Computed values

Zn2CdBe2Te5 in I-4m2 by HSEsol -> computed smallest valence-to-conduction band gap at the same k-point 2.279 eV, mh* (harmonic average over directions) 0.288 m0, VRH shear modulus G 27.22 GPa, Hill Young's modulus EH 70.02 GPa, single-crystal elastic constant C11 95.32 GPa, single-crystal elastic constant C12 23.92 GPa
ordered BeHg0.5Zn0.5Se2 in Cm, under +5.4% shear between [100] and [010] by HISS -> computed smallest valence-to-conduction band gap at the same k-point 2.439 eV
LiYS2 in I41/amd by DFT-PBEsol -> computed smallest valence-to-conduction band gap at the same k-point 1.795 eV
Sn2O3 in P21/c, -1.5% biaxial strain in the (001) plane by DFT-HSE06 -> computed smallest valence-to-conduction band gap at the same k-point 2.320 eV
PbCaO2 in Pnma, at 8 GPa by r2SCAN+SOC -> computed smallest valence-to-conduction band gap at the same k-point 2.499 eV
Ga2B3P5 in Imm2 by DFT-r2SCAN -> computed smallest valence-to-conduction band gap at the same k-point 0.457 eV
ordered GeS0.5Se1.5 in Cm, -1.2% isotropic strain within the (001) plane by r2SCAN+D3(BJ) -> computed smallest valence-to-conduction band gap at the same k-point 1.486 eV
SnPtS2Se2 in C2 by HISS -> computed smallest valence-to-conduction band gap at the same k-point 1.148 eV